Simulation summary

Formula, System, Functional, Remark, Quadrupole coupling C_Q of ⁶⁷Zn [MHz]
amorphous InGaZnO4 of low density (5.24 g/cm³), "Zn atom (bonded to 4 O at 1.88 to 2.13 Å), defect-free, quenched sample 3", r²SCAN with semicore states, such values missed their lab check; a learned potential made the glass, -25.4